When PbGe (#216) is calculated with PBE, the bulk modulus B0 is 36 GPa.

When ordered Ga0.5Al0.5Ni (#225) is calculated with vdW-DF-cx, the bulk modulus B0 is 170 GPa.

We ran PET-MAD-S 1.6 (machine-learned potential) on VTaNbC3 (#164) (ordered P-3m1 structure with 33% unlike-atom pairs) and found that its bulk modulus B0 is 243 GPa.

We ran PBEsol on NaCsGeH6 (#216) and found that its bulk modulus B0 is 21 GPa.

When BaPt2 (#227) is calculated with r²SCAN, the bulk modulus B0 is 113 GPa.

When YS (yttrium monosulphide) (#225) (in the ScS lattice) is calculated with PET-OMat-S (machine-learned potential), the bulk modulus B0 is 186 GPa. In experiments on unstrained YS (Fm-3m), the bulk modulus is 96.95 GPa.

We ran MACE-MPA-0 (machine-learned potential) on AlWMoNi (#216) and found that its bulk modulus B0 is 200 GPa.

We ran PET-MAD-S 1.6 (machine-learned potential) on ordered HgS0.1Se0.8Te0.1 (#8) and found that its bulk modulus B0 is 45 GPa.

We ran MACE-MPA-0 (machine-learned potential) on Ba2ZrPbO6 (#225) and found that its bulk modulus B0 is 130 GPa.

When PbSi5 (#156) is calculated with r²SCAN, the bulk modulus B0 is 75 GPa.